{"formula": "GeAsTe2", "sg": "P4/mmm", "xc": "r²SCAN+rVV10, from the Fermi surface", "average plasma frequency ωp [eV]": 7.87}
{"formula": "double perovskite WNiCa2O6", "xc": "Boltzmann equation in r²SCAN+U", "proportion of κ_lat due to intermode phonon tunnelling at room temperature (Boltzmann transport, r²SCAN+U) [%]": 9.37, "average phonon linewidth-to-frequency ratio at room temperature from the Boltzmann transport equation with r2SCAN+U [%]": 2.10}
{"formula": "rhodium uranium oxide (Rh2UO6)", "sg": "P42/mnm", "xc": "HSE", "calculated minimum vertical gap between the valence and conduction bands [eV]": 2.25, "calculated density [g/cm3]": 8.56, "energy relative to competing phases [meV per atom]": -27}
{"formula": "lanthanum rhodium oxide (La4RhO7)", "sg": "C2/m", "xc": "r²SCAN", "cell volume per atom [Å^3/atom]": 15}